LaTe3 (Cmcm) by rev-vdW-DF2 => formation energy -1.10 eV per atom
Ac2 In1 Ru1 (Pmmn) by r2SCAN+rVV10 => theoretical band gap 0.00 eV